DFT results

## amorphous As2Se3, one CO2 molecule
r2SCAN+rVV10 results
remark: not checked against measurements; a learned potential made the glass
solution energy at the most stable site (relative to the free gas, negative if bound, median of 5 cells): -0.29 eV
median solution energy over 5 cells with zero-point correction (most favourable site in each, relative to the free gas, negative if bound): -0.27 eV